Simulation summary

H-elimination step cyclo[C(CHCH2)CHCHCHCH]* → cyclo[C(CHCH)CHCHCHCH]* + H* on an Ru(0001) slab | rev-vdW-DF2 | C-H distance in the transition state (breaking bond): 1.59 Å | magnitude of the transition state's imaginary frequency (rigid slab): 830 cm-1 | net Bader charge on the adsorbate in the transition state: -0.71 e | zero-point correction to the forward barrier: -0.15 eV